First-principles data

| compound | symmetry | functional | ΔEf [eV atom⁻¹] |
|---|---|---|---|
| tetragonal Ca2YSc | P4mm, #99 | r²SCAN | 0.1 |
| tetragonal Mg5Pt4In | P4/mmm, #123 | r²SCAN | -0.8 |
| tetragonal Rh2FeGe | P4/mmm, #123 | r²SCAN | -0.3 |
| rhombohedral CsRb3K4Br8 | R-3m, #166 | r2SCAN+rVV10 | -2.0 |
| trigonal KMnCrF6 | P-31c, #163 | r2SCAN+U | -3.1 |
| orthorhombic NbSn2 | Fddd, #70 | r²SCAN | -0.1 |
| Hf3Zr2Sn | Cmmm | r²SCAN | -0.2 |
| tetragonal AcNbO4 | I4_1/a, #88 | r²SCAN | -3.4 |